{"formula": "free-standing h-BN monolayer with one N vacancy and one O atom on its surface", "case": "the relaxed defect's two sides differ, and one is called the upper, where it lands from above", "xc": "r²SCAN+rVV10", "highest harmonic normal-mode frequency of the guest with all host atoms fixed [cm-1]": 856, "harmonic frequency of the adsorbate's 2nd highest mode (frozen substrate) [cm-1]": 697, "harmonic frequency of the adsorbate's 3rd highest mode (substrate held fixed) [cm-1]": 311}
{"formula": "C2H6* → 2 CH3* on Cu(111)", "xc": "r²SCAN+rVV10//rev-vdW-DF2", "remark": "the same calculation in rev-vdW-DF2 missed its lab check", "transition-state energy relative to the adsorbed reactant [eV]": 2.86, "E_TS relative to the gas-phase reactant [eV]": 2.58}
{"formula": "wet-etch step in which HF in water breaks the Ge-Si bond of the SiGe cluster model Ge(SiH3)2(OH)-SiH3", "case": "direct mechanism with no adduct intermediate, 3 additional explicit waters, etchant concentration 1 mol/L", "xc": "PBE0-D3(BJ)/SMD//B3LYP-D4", "remark": "this method missed its lab check; ωB97M-V's barriers for Ge and SiGe are far above those from measured etch rates", "free energy of activation ΔG_act (25 °C, max. rise from reactants or any prior minimum) [kJ mol⁻¹]": 156.0, "log₁₀(k_TST/s⁻¹) per bond (25 °C, [etchant] = 1 M)": -14.5}
{"formula": "SiCl2CH3* dissociation into CH3* and SiCl2* on Ru(0001)", "xc": "optB88-vdW//rev-vdW-DF2", "remark": "the same calculation in rev-vdW-DF2 missed its lab check", "transition-state energy relative to the adsorbed reactant [eV]": 0.78}